| Crystal | Space group | System | Theory | Remark | Result |
|---|---|---|---|---|---|
| tetragonal Ac2O4Zn | #139 | - | r2SCAN | - | electron band mass 0.49 m_0 |
| monoclinic AcLaS2Se2Tl2 | #10 | - | r2SCAN | - | lattice parameter a 7.667 Å; lattice parameter b 4.426 Å; c-axis length 7.994 Å; density 6.455 g/cm3; mean nearest-neighbor separation 3.054 Å; conventional-cell β 109.0 ° |
| trigonal Ba2H6Mg | #164 | - | SevenNet-0 (machine-learned potential) | - | formation energy from the elements -0.49 eV per atom |
| trigonal Ca2CoO2Se2Zn | #156 | - | LDA | not the ground state | DOS within ~0.2 eV of EF 0.383 states/eV per atom; spin polarization around the Fermi energy -68.67 %; maximum site-projected spin moment 2.161 μ_B |
| orthorhombic Cr3VW2 | #38 | - | r2SCAN | - | density 12.05 g/cm3; mean nearest-neighbor separation 2.545 Å; lattice parameter a 4.212 Å; lattice parameter b 4.214 Å; c-axis length 8.921 Å; average nearest-neighbor distance around V (CN = 8) 2.574 Å |
| monoclinic Cd3LiO4Rb | #8 | +0.5% strain applied along the [010] axis | evGW0@r²SCAN | - | computed lowest direct bandgap 1.984 eV |
| orthorhombic Nb2P4TiW | #25 | - | r2SCAN | - | formation energy from the elements -0.96 eV per atom |
| hexagonal AsCaCu | #194 | - | PET-OMAD-S (machine-learned potential) | without LO-TO splitting | top zone-centre optical mode 241 cm^-1 |
| triclinic ordered MgSb1.25As0.75 | #1 | - | PBEsol | doubtful | total (electronic + ionic) dielectric constant 12.5 |
| cubic AgZr3 | #223 | lattice parameters set to Zr3Zn values | r²SCAN-L | - | DOS within ~0.2 eV of EF 1.291 states/eV per atom |
| orthorhombic Al4CaNi2Sc | #38 | - | r2SCAN | - | electron-phonon coupling constant λ 0.326; electron MFP at 300 K 7.026 nm |
| LaLuCo2Si2 | Imma | - | PET-OMat-S (machine-learned potential) | doubtful: it relaxed to a cell whose proportions differ from the given one's by over 8% | formation energy from the elements -0.68 eV per atom |